Simulation summary

Fd-3m Mg2GeO4(110) on Cmcm Sr2Ta2O7(010)
functional: r2SCAN+rVV10
work of separation per unit area: 1.39 J m-2
shortest nearest-neighbor distance across the interface: 2.15 angstrom
dipole potential step across the interface: 0.0858 eV

Li2S(110) [Fm-3m]/Sr2Ta2O7(010) [Cmcm] interface, coincidence cell 2
functional: r2SCAN+rVV10 with HSE06 band edges
valence band step from the substrate to the film: 1.91 eV
conduction band step from the substrate to the film: 1.88 eV